{"formula": "La2Ni3AlSn4", "sg": "P-4m2", "xc": "r2SCAN", "ρλ along the worst axis [×10⁻¹⁶ Ω m²]": 40.6}
{"formula": "tetragonal Ga₃Rh₄MgSr₂", "sg": "#115", "xc": "r2SCAN", "ρλ along the worst axis [×10⁻¹⁶ Ω m²]": 38.7}
{"formula": "trigonal ZnCu₆Sc₂", "sg": "#164", "xc": "r2SCAN", "ρλ along the worst axis [×10⁻¹⁶ Ω m²]": 13.0}
{"formula": "orthorhombic SnGa₃Au₄", "sg": "#25", "xc": "r2SCAN", "ρλ along the worst axis [×10⁻¹⁶ Ω m²]": 19.3}
{"formula": "orthorhombic Ru₃ScB₄", "sg": "#63", "xc": "r2SCAN", "ρλ along the worst axis [×10⁻¹⁶ Ω m²]": 82.5}
{"formula": "tetragonal AlPdSr", "sg": "#129", "xc": "r2SCAN", "ρλ along the worst axis [×10⁻¹⁶ Ω m²]": 39.7}
{"formula": "tetragonal ZnIr₂CaSi", "sg": "#129", "xc": "r2SCAN", "ρλ along the worst axis [×10⁻¹⁶ Ω m²]": 27.2}
{"formula": "rhombohedral PtIr₂RhLa₆", "sg": "#146", "xc": "r2SCAN", "ρλ along the worst axis [×10⁻¹⁶ Ω m²]": 29.1}